compound & symmetry & case & functional & result \\
\hline
L12 AgPt3 & - & Li substituting for Pt, 16.7% Li-doped & HSE06 & mean density of states in a window of roughly ±0.4 eV centred on E_F 0.408 states/eV per atom \\
VPd3Au12 & P4/mmm & - & r2SCAN & mean density of states in a window of roughly ±0.4 eV centred on E_F 0.441 states/eV per atom; spin polarization P close to the Fermi level 23.63 %; maximum site-projected spin moment 2.624 μ_B \\
monoclinic In2Mg5Zn & C2/m & - & SCAN+rVV10 & mean density of states in a window of roughly ±0.4 eV centred on E_F 0.360 states/eV per atom \\
hexagonal CsS2Yb & P6_3/mmc & Cl substituting for S, sublattice concentration 1/16 & SOGGA & mean density of states in a window of roughly ±0.4 eV centred on E_F 0.175 states/eV per atom \\
tetragonal CrMnSi2Y & I-4m2 & - & BLYP & mean density of states in a window of roughly ±0.4 eV centred on E_F 0.782 states/eV per atom; spin polarization P close to the Fermi level -6.78 %; maximum site-projected spin moment 2.708 μ_B \\
tetragonal As4CuLa2Ni3 & P-4m2 & Li substituting for Cu, sublattice concentration 1/4 & PBEsol & mean density of states in a window of roughly ±0.4 eV centred on E_F 0.380 states/eV per atom \\
CaMgAg6 & Pmm2 & - & r2SCAN & mean density of states in a window of roughly ±0.4 eV centred on E_F 0.307 states/eV per atom \\
hexagonal AsC2PTi4 & P-6m2 & neutral Ti vacancy defect (site 2 of 2), simulation box of 32 atoms & optPBE-vdW & mean density of states in a window of roughly ±0.4 eV centred on E_F 0.505 states/eV per atom \\
HfTiTe4 & P2/m & - & TASK & mean density of states in a window of roughly ±0.4 eV centred on E_F 0.316 states/eV per atom \\
Mg2Ir3Zn3 & Amm2 & neutral Ir vacancy (site 1 of 2), 24-atom cell & r²SCAN-L & mean density of states in a window of roughly ±0.4 eV centred on E_F 0.437 states/eV per atom \\
orthorhombic Al4Cu2IrNi & Cmm2 & Ag substituting for Ir, sublattice concentration 1/4 & r2SCAN & mean density of states in a window of roughly ±0.4 eV centred on E_F 0.274 states/eV per atom \\
MgIn8Bi6 & R-3 & Pb substituting for Bi, 1 in 12 & PBEsol & mean density of states in a window of roughly ±0.4 eV centred on E_F 0.412 states/eV per atom \\
monoclinic BW & C2/c & Se substituting for B, sublattice concentration 1/14 & N12 & mean density of states in a window of roughly ±0.4 eV centred on E_F 0.398 states/eV per atom \\
orthorhombic Ir2La5Sn & Fmmm & neutral Sn interstitial, simulation box of 32 atoms & optB88-vdW & mean density of states in a window of roughly ±0.4 eV centred on E_F 0.898 states/eV per atom \\
ZrVSe4 & P21 & neutral V vacancy, 24-atom cell & PBEsol & mean density of states in a window of roughly ±0.4 eV centred on E_F 0.470 states/eV per atom; spin polarization P close to the Fermi level 10.66 %; net spin magnetic moment per cell 0.683 μ_B; maximum site-projected spin moment 0.862 μ_B \\
rhombohedral InNTi2 & R-3m & Sn substituting for In, sublattice concentration 1/7 & PBEsol & mean density of states in a window of roughly ±0.4 eV centred on E_F 0.631 states/eV per atom \\